Simulation summary

Calculations on Cs2CaTe2 (Ibam) with DFT (r2SCAN) yield a lowest optical phonon at the zone centre (negative if imaginary) of 32.76 cm⁻¹, a mean electronic relative permittivity of 3.624 and a long-wavelength refractive index (mean over directions) of 1.904.
With DFT (r2SCAN), we obtain for HfMnAu4 (P4/mmm) (remark: without LO-TO splitting) a highest zone-center phonon of 174 cm-1.
Calculations on AuCu2In (P4/mmm) with hybrid DFT (HSE06) (remark: doubtful) yield a mean Fermi velocity of 13.43 10⁵ m/s.
Calculations on AlB2Ga2Sb5 (R3m) with PET-OMAD-S (machine-learned potential) yield a lowest optical phonon at the zone centre (negative if imaginary) of 31.38 cm⁻¹.
With r²SCAN+D4, we obtain for S3TeZn4 (I-42m) a formation energy of -0.88 eV/atom.
Calculations on Ba2Cd4GeSi3Sr2 (I4mm) with PET-OMAD-S (machine-learned potential) yield an elastic constant C44 of 22.16 GPa, a Poisson's ratio (Hill average) of 0.244, a longitudinal speed of sound in a polycrystal of 3.678 km/s, a transverse speed of sound in a polycrystal of 2.140 km/s and an elastic Debye temperature of 237.7 K.
With DFT (r2SCAN), we obtain for AsCa4Na4P3 (P-43m) a formation energy of -1.01 eV/atom.
With MN15-L, we obtain for KNa2S2SbSe2 (Fmm2) a hole mass (harmonic mean over directions) of 1.153 m_e.
Calculations on MgO8Sc4Zn (R3m) with SCAN+rVV10 (remark: doubtful: it includes the strain energy of another functional's geometry) yield a formation energy of -3.47 eV/atom.
With DFT (PBEsol), we obtain for AgAu (P-3m1) a resistivity times mean free path, ρλ (in the basal plane) of 7.922 10⁻¹⁶ Ω m² and a resistivity times mean free path, ρλ (along c) of 11.42 10⁻¹⁶ Ω m².
Calculations on AgBa2I6Tl (R3) with HISS yield a calculated smallest direct gap of 4.212 eV.
Calculations on Hg4CdSeTe4 (R3m) (+2.4% shear strain between [11-20] and [0001]) with DFT (r2SCAN) yield a mean distance to the nearest neighbour of 2.791 Å, a shortest distance from Te to its first shell of neighbours of 2.823 Å and a longest distance from Te to its first shell of neighbours of 2.853 Å.
With SCAN, we obtain for B2GaP3 (P3m1) (+1.6% (0001) biaxial strain) a volume of 14.8 Å³/atom.
With DFT (r2SCAN), we obtain for IrCo2Al2Ga (I4/mmm) a formation energy of -0.55 eV/atom.
Calculations on HfO4Sn (C2/c) with DFT (PBEsol) yield a static dielectric constant of 22.8.
Calculations on Ge3S8Sn (C2) with DFT (r2SCAN) yield a calculated band gap of 2.65 eV.
With DFT (r2SCAN), we obtain for Co4N (Pm-3m) (+1.6% biaxial strain in the (001) plane) (remark: without LO-TO splitting) a highest zone-center phonon of 717 cm-1.
Calculations on alpha-tantalum hemicarbide (P-3m1) ((11-20) in-plane biaxial strain of +1.6%, no out-of-plane cell relaxation) with hybrid DFT (HSE06) yield a calculated band gap of 0.00 eV. Measurements on unstrained Ta2C (P-3m1) find a band gap of 0 eV (a metal, no gap).
With DFT (PBEsol), we obtain for LaSbO4 (C2/c) a static dielectric constant of 27.7.
Calculations on HZnOF (Pnma) (+3% shear strain between [100] and [010]) with DFT (PBEsol) yield a lowest optical phonon at the zone centre (negative if imaginary) of 63.09 cm⁻¹.
With hybrid DFT (HSE06), we obtain for HfRhSi2 (Pmn21) a calculated band gap of 0.00 eV.
Calculations on SrSeO4 (strontium selenate) (I41/a) (-1.5% (001) biaxial strain) with DFT (PBEsol) (remark: without LO-TO splitting) yield a highest zone-center phonon of 857 cm-1.
With DFT (PBEsol), we obtain for Ca2NiRhZn (Imm2) (pressure: 9 GPa) a lowest optical phonon at the zone centre (negative if imaginary) of 116.6 cm⁻¹.
With DFT (r2SCAN), we obtain for Pb2SSnTe2 (P3m1) (pressure: 3 GPa) a lowest optical phonon at the zone centre (negative if imaginary) of 30.49 cm⁻¹.